HSE06 + Boltzmann transport with a constant mean free path run on cubic Laves phase CaPt₂, relaxed using the r2SCAN functional (remark: not checked against measurements) finished: transverse orbital magnetoresistance Δρ/ρ (averaged over three axes, with field times mean free path at 100 T nm) = 1.7 %, transverse orbital magnetoresistance Δρ/ρ (averaged over three axes, with field times mean free path at 1000 T nm) = 46 %, longitudinal orbital magnetoresistance Δρ/ρ (averaged over three axes, with field times mean free path at 100 T nm) = 1.2 %, longitudinal orbital magnetoresistance Δρ/ρ (averaged over three axes, with field times mean free path at 1000 T nm) = 27 %
optB88-vdW//r2SCAN+rVV10 run on clean W(110), reaction MoCl5 → MoCl4* + Cl* at a full inhibitor layer of pyrrole (bound by pyrrole → C4H4N* + ½ H2; 4.7 per nm²), less one molecule per cell,, surface cell area 1.48 nm² (remark: not checked against measurements) finished: reaction energy (from the separated reactants to the adsorbed products) = -1.95 eV
r²SCAN run on an extra O atom in amorphous W36Si14N50, in one cell, at the highest saddle of the easiest endless path, with nearby atoms W 2.01, W 2.03, W 2.06, Si 2.11, N 2.23 Å away (remark: a learned potential made the glass) finished: Bader charge of O = -1.20 e, rough partial volume of O = 8.9 Å³, largest displacement of a host atom (one of N) = 0.31 Å
r²SCAN run on ruthenium [P6₃/mmc], oxygen interstitial (Oᵢ), 96-atom host supercell finished: highest principal value of the elastic dipole tensor = 32.4 eV
HSE06 (partly with r2SCAN force constants) + T-matrix and Boltzmann transport run on indium nitride, hydrogen interstitial (Hᵢ), charge state +1, free-carrier scattering neglected, directionally averaged (remark: the same calculation in r2SCAN missed its lab check on dopants that give free carriers; the defect's scattering is probably a little low; from a small supercell, whose images affect the defect strongly; rough, as an atom is too loosely held to be harmonic) finished: lattice thermal conductivity at 300 K (1e17 defects/cm³) = 132 W/(m K), lattice thermal conductivity at 300 K (1e18 defects/cm³) = 130 W/(m K), lattice thermal conductivity at 300 K (1e19 defects/cm³) = 116 W/(m K), lattice thermal conductivity at 300 K (1e20 defects/cm³) = 68.5 W/(m K), lattice thermal conductivity at 300 K (1e21 defects/cm³) = 26.4 W/(m K)
harmonic transition-state theory on r2SCAN+rVV10//rev-vdW-DF2 run on CH₃CCHN(CH₃)CH₃* → CH₃CCN(CH₃)CH₃* + H* on Al/Ni-terminated NiAl(110) (remark: the same calculation in rev-vdW-DF2 missed its lab check on barriers) finished: log10 of the forward rate constant in s⁻¹ (200 °C) = 7.6, log10 of the forward rate constant in s⁻¹ (300 °C) = 8.7, log10 of the forward rate constant in s⁻¹ (400 °C) = 9.4, log10 of the backward rate constant in s⁻¹ (300 °C, per site at unit coverages) = 6.4
r²SCAN run on amorphous phase of In-Ga-Zn-O with 3:1:2 cation stoichiometry, O atom (bonded to 2 In, 1 Ga and 1 Zn; 2.92 Å from the defect) at interstitial H (charge -1; as a hydroxyl; nearest metals In at 2.7 Å, In at 2.8 Å, In at 2.8 Å, Ga at 2.9 Å and Zn at 3.3 Å) (remark: not checked against measurements; a learned potential made the glass; it may ionize in a larger cell; metals trap two of the electrons, and in HSE06 such forms are almost never as stable as charge +1; without the cell's charged background, about 0.2 eV higher per unit of positive charge; with the core hole its sign may differ) finished: initial-state O 1s binding-energy shift (relative to its element's mean in the defect-free film) = 0.30 eV, initial-state O 1s binding-energy shift (relative to the same atom without the defect) = -0.07 eV
HSE06 run on 4H-silicon carbide [P6₃mc], tantalum interstitial (Taᵢ), spin-polarized, total moment 0 μB at charge state +1 and 1 μB at charge state 0 (remark: a lower electronic state was found; such values missed their lab check) finished: relaxation energy (charge +1, from the geometry of charge 0) = 0.54 eV, Huang Rhys factor (charge +1, from the geometry of charge 0) = 21, effective phonon energy (charge +1, along the +1/0 configuration coordinate) = 23 meV, relaxation energy (charge 0, from the geometry of charge +1) = 0.47 eV, Huang Rhys factor (charge 0, from the geometry of charge +1) = 12, effective phonon energy (charge 0, along the +1/0 configuration coordinate) = 34 meV
CCSD(T)//ωB97X-D3(BJ) run on gaseous LaH(NHMe)2, name: hydridobis(methylamido)lanthanum (remark: not checked against measurements) finished: vertical ionization energy = 8.08 eV, adiabatic ionization energy (the cation is rearranged) = 5.95 eV, vertical electron affinity = 0.23 eV, adiabatic electron affinity = 0.42 eV, anion vertical detachment energy = 0.51 eV
HSE06 run on α-silicon nitride [P31c], antimony replacing silicon (Sb(Si)), substitutional on Wyckoff letter c (multiplicity 6), nitrogen coordination number 4, mean neighbour distance 1.74 Å (remark: a charge may not be stable; the carriers may be the host's own; the host's gap may be too narrow; this method missed its lab check) finished: transition level above valence band (-2/-3) = 5.49 eV, transition level below conduction band (-2/-3) = 0.64 eV, transition level above valence band (-3/-4) = 5.70 eV, transition level below conduction band (-3/-4) = 0.43 eV
LAK on r2SCAN geometries run on amorphous phase of In-Ga-Zn-O with 3:1:1 cation stoichiometry, O atom (bonded to 2 In and 1 Ga; 3.12 Å from the defect) at interstitial H (charge -1; as a hydroxyl; nearest metals Ga at 2.5 Å, In at 2.7 Å, In at 3.0 Å, In at 3.0 Å and In at 3.3 Å) (remark: such values missed their lab check; a learned potential made the glass; it may ionize in a larger cell; metals trap two of the electrons, and in HSE06 such forms are almost never as stable as charge +1; includes a lasting rearrangement of the glass) finished: quadrupole coupling C_Q of ¹⁷O = 2.75 MHz
ωB97X-D3(BJ) run on post-reactive complex in the gas-phase abstraction reaction of H atoms with MoO₂F₂ to give MoO₂F and HF, doublet state finished: entropy at 298 K and 1 bar relative to the separated reactants = -80.9 J/(mol K), F-H distance (additional bond between the two reactants) = 1.55 Å, F-H Mayer bond order (additional bond between the two reactants) = 0.14, total Hirshfeld charge on the first reactant's atoms = -0.20 e, net spin population on the first reactant's atoms = 0.99
DD-RSH-CAM run on zirconia [Pca2₁], sodium replacing zirconium (Na(Zr)) finished: transition level above valence band (0/-1) = 1.76 eV, transition level below conduction band (0/-1) = 4.71 eV, transition level above valence band (-1/-3) = 2.19 eV, transition level below conduction band (-1/-3) = 4.27 eV
DD-r2SCAN run on quartz (silica) [P3₂21], palladium replacing silicon (Pd(Si)), N↑ − N↓ equivalent to 2 μB at q = 0 and 1 μB at q = -1, higher-lying local minimum at q = 0 (remark: a lower state was found; such values missed their lab check) finished: emission width at 0 K (electron capture at charge 0) = 0.57 eV, emission width at 0 K (hole capture at charge -1) = 0.56 eV
LAK ΔSCF on r2SCAN geometries run on monoclinic HfO2(010) between W(110) electrodes with 5.6 more O per nm², added O atom (bonded to 5 W at 1.96 to 2.32 Å; 3.5 Å into the electrode from the electrode's outer plane) at interstitial O (3.5 Å into the electrode from the electrode's outer plane) in a stack (remark: atoms' shifts narrowly missed their lab check; one small model of the interface) finished: core-level O 1s binding energy (from the Fermi level, calibrated to one measured line) = 532.03 eV
transition-state theory on r2SCAN+rVV10 run on clean Cu(111), reaction CHO2* + H2O → HCOOH + OH* at a full inhibitor layer of HCOOH (bound by HCOOH → CHO2* + ½ H2; 6.7 per nm²), surface cell area 1.48 nm², p = 10 Pa (remark: this method missed its lab check on layers' densities and losses; includes a rearrangement of the surface) finished: log10 of the net rate per site in s⁻¹, ignoring competing reactions (150 °C) = 1.9, log10 of the net rate per site in s⁻¹, ignoring competing reactions (250 °C) = 2.4, log10 of the net rate per site in s⁻¹, ignoring competing reactions (350 °C) = 2.4, log10 of the net rate per site in s⁻¹, ignoring competing reactions (450 °C) = 2.3
HSE06 on r2SCAN geometries run on amorphous phase of In-Ga-Zn-O with 10:1:1 cation stoichiometry, O atom (bonded to 4 In at 2.12 to 2.30 Å) (the higher in coupling of 2 such), no defects, quench #4 (remark: such values missed their lab check; a learned potential made the glass; the sign means little, as η is near 1) finished: quadrupole coupling C_Q of ¹⁷O = -2.54 MHz
r2SCAN-D4//PBE0-D3(BJ) run on gaseous IrHF5 finished: energy of the broken-symmetry doublet relative to the quartet = 44.3 kJ/mol
LDA run on perovskite SrTiO3 with 3 Ba for Sr in 4 formula units, lowest arrangement found, (111) film clamped to the lattice of SrRuO3, space group Pm, pseudocubic axes a ≤ b ≤ c, single domain at 0 K and fixed strain (remark: the same calculation in r2SCAN+rVV10 missed its lab check; for one orientation of the dopants; seems to include a switch that may be irreversible; the cell is polar, so this may be a frozen ferroelectric's response; omits the quantum motion that keeps real SrTiO3 non-polar) finished: permittivity between fields of ±1 MV/cm (normal to the film) = 312, polarization induced by 1 MV/cm (normal to the film, in the stiffer sense) = 10.14 μC/cm², energy density stored at 1 MV/cm (normal to the film, in the stiffer sense) = 4.31 J/cm³
RPBE//rev-vdW-DF2 run on SiI₃N(C(CH₃)(NCH(CH₃)₂))(CH(CH₃)₂)* on Co/Si-terminated CoSi(100) (remark: the same calculation in rev-vdW-DF2 missed its lab check; an adsorbate has partly split; a lower, chelated state may have been missed) finished: adsorption energy (negative if bound) = -0.17 eV, formation energy (against CH4(g), NH3(g), SiH4(g), HI(g) and H2(g)) = 6.34 eV
LDA run on wurtzite GaN with Sc on 8.33% of the cation sites, (0001) film at +3% biaxial strain, one quasi-random Ga44Sc4N48 cell, single domain (remark: not checked against measurements) finished: piezoelectric constant e33 = 1.56 C/m², piezoelectric constant e31 = -0.24 C/m², piezoelectric constant e15 = -0.16 C/m², piezoelectric constant e31,f of a clamped film = -0.76 C/m²
HSE06 ΔSCF on r2SCAN+rVV10 geometries run on amorphous InGaZnO₄ surface with OH at an areal density of 6.9 nm⁻², C atom (bonded to H and 2 C, and to In of the surface) of intact adsorbed MgCp2, surface coverage 0.86 nm⁻² (remark: its lab check passed, but had no case like this; one small patch, and a learned potential made the glass; the surface is metastable, as it has a lower form; partly dissociated, with a bond stretched by over 18%; a bond of the surface opens) finished: core-level C 1s binding energy (from the vacuum level of the adsorbate-free surface, calibrated to one measured line) = 289.08 eV
HSE06 run on beta-Ga2O3 [C2/m], Li on Ga's site next to a vacancy of O, in its lowest form at each charge (remark: the supercell may bias an open shell's anisotropy; not checked against measurements) finished: slope of the formation energy with tensile biaxial strain in the (001) plane (charge +2, Fermi level at the valence band top) = -155 meV/%, slope of the formation energy with tensile strain under uniaxial stress along [100] (charge +2, Fermi level at the valence band top) = -44 meV/%
HSE06 on r2SCAN+rVV10 geometries run on antipolar Pbca HfO₂ (100) slab in vacuum (6 cation layers), Miller indices refer to a 10.0 × 5.2 × 5.0 Å cell, 1×2 supercell, clean surfaces (remark: not checked against measurements; the k-mesh can miss a band edge) finished: electron affinity (from the bulk band edge, mean of both faces) = 2.63 eV
CCSD(T)//ωB97X-D3(BJ) run on Si(NCO)₂⁻ + NCO channel of dissociative attachment to Si(NCO)₃ in the gas phase (remark: not checked against measurements) finished: thermochemical threshold energy at 0 K = 1.98 eV
LDA run on cerium-doped Hf₀.₅Zr₀.₅O₂, monoclinic P21/c polymorph, 12.5% cation-site doping, epitaxial constraint: polar phase (001), biaxial strain -2%, orientation of lowest energy for this phase, 1 SQS, Hf₁₄Zr₁₄Ce₄O₆₄ (remark: not checked against measurements; the monoclinic phase is strongly distorted) finished: mean static permittivity (at fixed strain) = 20.5, static permittivity normal to the film (at fixed strain, with its long axis along the film's normal and its twofold axis in the film's plane) = 18.8, mean optical permittivity = 5.45, lowest principal static permittivity (at fixed strain) = 18.7, middle principal static permittivity (at fixed strain) = 19.2, highest principal static permittivity (at fixed strain) = 23.6
PBE0-D3(BJ)//ωB97X-D3(BJ) run on gas-phase dissociative ionization e⁻ + Ir(C5Me5)(C2H4)2 → Ir(C2H4)2⁺ + C5Me5 + 2 e⁻ (remark: not checked against measurements; a ground state's spin is unsure) finished: thermochemical threshold energy at 0 K = 11.26 eV
PBEsol ΔSCF on r2SCAN+rVV10 geometries run on hydroxylated α-Al₂O₃(0001) slab carrying 15.3 bridging OH groups per square nanometer of surface, C atom (in C9H17N2Zr; bonded to 3 H and N; one of 4 alike) of the adsorbed product of the step O-H* + ZrCp(NMe2)3 → O-Zr(C5H5)(NMe2)2* + HNMe2, surface coverage 0.73 nm⁻² (remark: its lab check passed, but had no case like this; the product may have lower forms) finished: core-level C 1s binding energy (from the vacuum level of the adsorbate-free surface, calibrated to one measured line) = 289.32 eV
PBEsol run on B substituting for Si at the coincidence interface of Si-terminated NiSi2(111) with Ti-terminated TiN(111), area per solute 0.88 nm², supercell with 7:12 surface cells, rotation angle 10.9°, in-plane strains in TiN of -2.8% and -2.8% (remark: the same calculation in r2SCAN missed its lab check; an idealized interface, with no sites tried inside the TiN; the conductor would break within itself first) finished: Rice-Wang change in the work of separation per solute atom (negative if embrittling) (solute on the TiN fracture surface) = 0.88 eV
PBEsol run on Σ25 (430)[001] symmetric tilt grain boundary in rock-salt ZrN (remark: not checked against measurements; may depend on the cell's size) finished: grain boundary energy = 1.928 J/m²
r²SCAN run on amorphous Ga-Zn-O with Ga:Zn = 5:1, H atom (neighbours Ga at 1.56 Å (which has 3 O), Ga at 1.84 Å (3 O); nearest O at 2.49 and 2.69 Å) at an O vacancy holding two H (charge +2; as one H on metal and a hydroxyl; the missing O was bonded to 3 Ga; nearest metals Ga at 1.8 Å, Ga at 1.9 Å, Ga at 2.2 Å, Ga at 3.4 Å and Ga at 3.7 Å) (remark: such values missed their lab check, which had only other elements; a learned potential made the glass) finished: quadrupole coupling C_Q of ²H = 0.103 MHz, field-gradient asymmetry η = 0.04
LAK + Landauer transport run on Σ3 (110) twist grain boundary in bcc Mo (remark: the same calculation in r2SCAN missed its lab check) finished: specific resistance = 0.796 fΩ m², mean electron reflection probability = 47.0 %, Landauer conductance per area = 0.5908 ×10¹⁵ S/m²